{"compound": "Al1 Ba1 Ge1 H1", "space_group": "P3m1", "system": "biaxially strained by -1% in the (0001) plane", "method": "HSE06@PBE", "calculated smallest direct gap [eV]": 1.777}